r2SCAN+rVV10 predicts that a neutral Mn-on-Sb antisite (Mn_{Sb}) in LiMnSb (P4/nmm) (supercell of 24 atoms) (remark: doubtful: the moment doesn't fit the electron count, so bands are partly filled on this k-mesh) has a total magnetic moment per cell of 4.222 Bohr magnetons and a largest local spin magnetic moment μ_spin of 4.332 Bohr magnetons. HSE06 hybrid DFT gives a (110)-oriented surface of Ba2MgSeO6 (Fm-3m) (d_slab = 11.2 Å) a valence band maximum below the vacuum level of 6.38 eV. PET-OMAD-S (machine-learned potential) predicts that a neutral C-on-N antisite (C_{N}) (site 2 of 3) in Hf6CN5 (R-3) (48 atoms per supercell, pure elements as reference) has an E_f of 2.20 eV. HSE06 hybrid DFT gives Ru at the Co position (Ru_{Co}) (next to 8 Co and 4 Cu) in Co5NiCu2 (Pmm2) (1 out of 20) a mean density of states in a window of roughly ±0.4 eV centred on EF of 0.276 states/eV per atom, a spin polarization around the Fermi energy of -17.88 % and a largest local spin magnetic moment μ_spin of 2.135 Bohr magnetons. r2SCAN+SOC predicts that a (101)-oriented surface of IrCu (P4/nmm) (d_slab = 10.1 Å) has a WF of 5.02 eV. mBEEF predicts that a neutral Mo vacancy defect (Vac_{Mo}) in NbWMo2Si8 (I4/mmm) (24 atoms per supercell, pure elements as reference) has an E_f of 4.41 eV. r2SCAN meta-GGA gives Hg at the Al position (Hg_{Al}) (site 4 of 4) in Ga2Al4P3As3 (P3m1) (1 out of 16) an a-axis length of 3.933 Å, a cell length c of 19.53 Å, an average bond length at the dopant site (4 nearest neighbors) of 2.531 Å and a lattice volume change on a per-atom basis of 0.781 %. r2SCAN+D3(BJ) gives a nanosheet of AgBSe2 (P-1) (1-layer slab) a calculated Eg^dir of 1.942 eV. PET-OMat-S (machine-learned potential) predicts that a neutral H interstitial in TlCdSbCl6 (P312) (27-atom cell, from the pure elements) has an E_f of 1.42 eV. DFT (PBEsol) predicts that a neutral Pu vacancy defect (Vac_{Pu}) in CsCl-type PuSe (Se-rich case, periodic cell with 32 atoms) has an E_f of -1.83 eV. r2SCAN meta-GGA predicts that Be at the Al position (Be_{Al}) (site 1 of 2) in D022 TaAl3 (dopant: Be, 3.7%) has an a-axis length of 3.818 Å, a cell length c of 8.509 Å, an average bond length at the dopant site (12 nearest neighbors) of 2.774 Å and a lattice volume change on a per-atom basis of -0.850 %. DFT-LDA predicts that Sc5Pd4Au (P4/mmm) (remark: doubtful: it includes the strain energy of another functional's geometry) has an enthalpy of formation of -0.90 eV per atom.